Computed values

1. gas-phase reaction MgCpBr → MgCp + Br: PBE0-D3(BJ) length of the Mg-Br bond to the dissociating ligand before dissociation 2.336 Å, Wiberg-Mayer bond order to the leaving group (total) 0.47, relaxed force constant of the bond that breaks 163 N/m, Σq_Bader over the atoms of the leaving ligand, reactant state -0.85 e, non-ZPE-corrected dissociation energy to fragments in their unrelaxed geometries 425 kJ/mol